DFT results

HSE06 predicts that Sc8Te3Se9 (space group C2) has a theoretical electronic band gap of 1.2 eV.